Calculated properties

| Crystal | Symmetry | Case | Functional | Remark | Result |
|---|---|---|---|---|---|
| Al/Rh-terminated RhAl(110) with adsorbed AlClI2 | - | - | r²SCAN+rVV10//rev-vdW-DF2 | the same calculation in rev-vdW-DF2 missed its lab check; a pose with a barely broken bond is lower; some starts fell apart, so it may be short-lived | adsorption energy (negative if bound) -2.77 eV; formation energy (against Al(s), HCl(g), HI(g) and H2(g)) -5.69 eV |
| wurtzite-phase ZnO with an uncompensated oxygen vacancy concentration of 6.25% of O sites | - | no external stress, supercell composition Zn48O45 | r²SCAN+rVV10 | not checked against measurements | static permittivity perpendicular to c (at fixed strain) 9.47; static permittivity along c (at fixed strain) 10.24 |
| [Al(C2H4NO2)2(H2O)2]⁺ in aqueous solution | - | octahedral, singlet, ligand bound by 2 amine N and 2 carboxyl O; ligand, in any protonation state: glycinate | ωB97M-V/SMD//B3LYP-D4 with no outer waters | - | intrinsic atomic orbital charge on Al 1.46 e; mean intrinsic atomic orbital charge per glycinate ligand -0.45 e; mean intrinsic atomic orbital charge per water ligand 0.22 e; intrinsic atomic orbital charge on the most positive H 0.451 e |
| InTi2C | P63/mmc | - | r²SCAN + Boltzmann transport with electron-phonon scattering | this method missed its lab check on Hall coefficients for a constant mean free path; so anisotropic that a polycrystal's value can lie far from the mean | ordinary weak-field Hall coefficient at 295 K (negative if electron-like) (field along a) -2.62 ×10⁻¹⁰ m³/C; ordinary weak-field Hall coefficient at 295 K (negative if electron-like) (field along c) 1.39 ×10⁻¹⁰ m³/C; ordinary weak-field Hall coefficient at 295 K (negative if electron-like) (averaged over directions) -1.28 ×10⁻¹⁰ m³/C; phonon-limited Hall mobility at 295 K (from the means over directions) 11 cm²/(V s) |
| SiO2 | P3121 | α-quartz structure, uniaxial tension along [0001], all other stress components relaxed | r²SCAN | past the first instability in r2SCAN | lowest phonon frequency (over a small supercell's wavevectors without the translations, negative if imaginary, at 47.5% tensile strain) -2.33 THz |
| Cu | Fm-3m | Ge_Cu at the unstable stacking fault along the 1/6[11-2] slip path on (111) | r²SCAN | not checked against measurements | segregation energy (on the site nearest the fault plane, negative if bound) -0.088 eV; change in the fault energy per 1% of sites (estimated for a dilute random solution) -5.6 mJ/m² |
| a-InGaZnO (In:Ga:Zn = 2:1:1) | - | In atom (bonded to 6 O; 3.41 Å from the defect) at interstitial H (charge -1; as H on metal; nearest metals Zn at 1.6 Å, In at 2.1 Å, Ga at 2.7 Å, Zn at 2.8 Å and In at 3.2 Å) | HSE06 on r²SCAN geometries | such values missed their lab check, which had only other elements; a learned potential made the glass; usually not the lowest form at this charge | quadrupole coupling C_Q of ¹¹⁵In 341 MHz |
| wurtzite AlN with In on 4.17% of the cation sites | - | stress-free, one quasi-random Al46In2N48 cell, lowest unconstrained path found for polarization reversal in 48 formula units | r²SCAN+rVV10 | not checked against measurements | switching barrier 89.5 meV per formula unit |
| amorphous In2O3 | - | O atom (bonded to 3 In; to 4 In without the defect; 1.48 Å from the defect) at an O vacancy (charge +2; the missing O was bonded to 4 In; nearest metals In at 2.2 Å, In at 2.3 Å, In at 2.3 Å, In at 2.7 Å and In at 3.6 Å) | r²SCAN | not checked against measurements; a learned potential made the glass; includes a lasting rearrangement of the glass; without the cell's charged background, about 0.2 eV higher per unit of positive charge; with the core hole its sign may differ | initial-state O 1s binding-energy shift (relative to its element's mean in the defect-free film) 0.26 eV; initial-state O 1s binding-energy shift (relative to the same atom without the defect) 0.04 eV |
| anatase TiO2:Zr (3 Zr_Ti per 8 f.u.) | - | SG P2, 1 SQS cell, unstressed, ideal-anatase axes a ≤ b | GGA-PBEsol | the same calculation in PBEsol on the r2SCAN+rVV10 structure missed its lab check | optical permittivity along a 5.88; optical permittivity along b 5.88; optical permittivity along c 5.39 |
| a regular Hf-O bond near the interface of amorphous HfO2 on amorphous In2O3 | - | 2.0 Å into the amorphous HfO2 from interface 1, total charge 0, reaction: Hf-O + H2O → Hf-OH + H-O | HSE | one path at one site in one model; the bonds that change differ from those named; may include a change elsewhere in the stack; not checked against measurements | forward barrier 1.40 eV; reverse barrier 1.38 eV; reaction energy (final less initial state) 0.02 eV |
| dissociation of adsorbed N2H4 into 2 adsorbed NH2 on Ru(0001) at a Cp precoverage of 1.3 nm⁻² | - | A = 1.59 nm² | RPBE//rev-vdW-DF2 | any barrier to entering the layer is left out | energy of the transition state relative to the gas-phase reactant -0.10 eV |
| gas-phase dissociation IMe → C4H5N2 (SMILES C[N+]1=[C-][N]C=C1) + CH3 | - | parent molecule: 1,3-dimethylimidazol-2-ylidene | B2GP-PLYP-D3(BJ)//ωB97X-D3(BJ) | not checked against measurements | bond dissociation energy at 0 K 3.15 eV |
| (100) HfF4 | - | ligand transfer F* + SiCl(CH3)3 → Cl* + SiF(CH3)3, which hands Cl to a top Hf atom (originally bonded to 6 F), cell area 1.52 nm² | ωB97M-V//r²SCAN+rVV10 | r2SCAN+rVV10 missed its lab check on barriers | activation barrier (from the adsorbed state) 0.99 eV; transition-state energy (relative to the separated reactants) -0.19 eV; reverse barrier (from the adsorbed products) 1.02 eV; overall barrier (largest rise from any state to a later one, desorption included) 1.05 eV |
| polar orthorhombic Pca2₁ HfO2 with La on an Hf site paired with a vacant O site at the 180° domain wall on (100) | - | no sign change of the tetragonal X2⁻ mode, polar layers in register, net charge +1, defect at fractional positions (0.5, 0, 0.5) and (0.25, -0.25, 0.75) of the nonpolar parent, O site with CN = 3, wall area 51 Å² per defect, wall migration by the shift-inside path (O stays in its cation tetrahedron) | LDA on r²SCAN+rVV10 geometries | not checked against measurements; depends on the cell's width | barrier for the same area of wall without the defect 0.316 eV |
| product complex of the gas-phase ligand exchange Ti(N(CH3)2)3Cp + BH3 → TiH(N(CH3)2)2Cp + BH2N(CH3)2 | - | multiplicity = 1 | r²SCAN-D4//ωB97X-D3(BJ) | not checked against measurements | enthalpy at 298 K relative to the separated reactants -154.7 kJ/mol |
| boron–tungsten neutral-atom pair in isolation | - | most stable electronic state found within the spin-unrestricted approach | scalar-relativistic ωB97M-V | unlike r2SCAN's | net number of unpaired spins (1.2 Å apart) 1 |
| amorphous HfO2 with 6.7 OH per nm² | - | recoil ejection of OH from the surface, single 6.675 eV recoil event, entire OH fragment knocked perpendicularly away from the surface, initially held by 1 O–Hf bond with its O atom 0.54 Å lower than the highest atom, lateral cell area 1.19 nm², 0 K | r²SCAN molecular dynamics | a learned potential made the glass | gain in potential energy (at 6.35 fs) 1.02 eV; gain in potential energy (at 13.46 fs) 2.37 eV; gain in potential energy (at 20.19 fs) 3.23 eV; gain in potential energy (at 29.11 fs) 4.05 eV; gain in potential energy (at 39.61 fs) 4.69 eV; gain in potential energy (at 51.61 fs) 5.07 eV |
| tetragonal (P42/nmc) Hf0.5Zr0.5O2 with Sm on 12.5% of the cation sites and compensating vacancies on 3.12% of the O sites | - | stress-free, one quasi-random Hf14Zr14Sm4O62 cell | LDA | the same calculation in r2SCAN+rVV10 missed its lab check; the tetragonal cell is distorted, and is tetragonal only on average; nearer to cubic than to tetragonal | mean static permittivity (at fixed strain) 28.7; lowest principal static permittivity (at fixed strain) 25.5; middle principal static permittivity (at fixed strain) 29.4; highest principal static permittivity (at fixed strain) 31.4 |
| gas-phase reaction GaMe2(iPr-amd) → GaMe2 + iPr-amd | - | iPr-amd: N,N'-diisopropylacetamidinato | PBE0-D3(BJ) | not checked against measurements | bond dissociation enthalpy at 298 K 403.1 kJ/mol; reaction entropy at 298 K and 1 bar 199 J/(mol K) |
| amorphous In-Ga-Zn oxide (In:Ga:Zn = 4:2:3) | - | In atom (bonded to 6 O at 2.11 to 2.23 Å), defect-free, quenched sample 6 | r²SCAN with semicore states | such values missed their lab check, which had only other elements; a learned potential made the glass | quadrupole coupling C_Q of ¹¹⁵In -124 MHz |
| Si3N4 (amorphous) | - | one Ar atom, most stable site in a single supercell, center 2.28 Å from the nearest unperturbed host atom, shortest guest–host distance d(Ar–N) = 2.54 Å | r²SCAN+rVV10 | not checked against measurements; a learned potential made the glass | solution energy (from the free gas, negative if bound) 2.37 eV; zero-point correction to the solution energy 0.04 eV |
| Pca2₁ Hf0.5Zr0.5O2 with 6.25% B on cation sites, compensated by vacancies on 1.56% of O sites | - | relaxed lattice parameters and positions (zero stress), one Hf15Zr15B2O63 SQS, no configurational averaging | r²SCAN+rVV10 | - | volume per cation site 33.49 Å³; mean polar displacement of the anions from their fluorite sites 0.251 Å |
| substrate-free HfO2 film with a thickness of 6 cation layers, cut parallel to the (001) plane of the polar Pca21 crystal | - | polar axis c, 1×2 cell, with 2 × (OH⁻ added on the positive face and H⁺ added on the negative face), doped with 1 Ta for Hf and 1 N for O per 52 Å² cell, dopants in the outermost cation layer at the polarization's negative face | LDA on r²SCAN+rVV10 geometries | not checked against measurements; includes a lasting rearrangement of the host | solution energy (taking up monoclinic TaON and giving off monoclinic HfO2) -0.488 eV per Ta |